DFT results

Compound  Symmetry  Method  Lattice thermal conductivity at 300 K from the Slack model [W/mK]
monoclinic CuScSe₂  C2/m  Slack's formula on r²SCAN+rVV10's elastic constants  5.1
cubic Ca₂H₆Ru  Fm3̄m  Slack's formula on r²SCAN's elastic constants  11.3
tetragonal Al₂GeTe  I4̄2d  Slack's formula on r²SCAN's elastic constants  6.9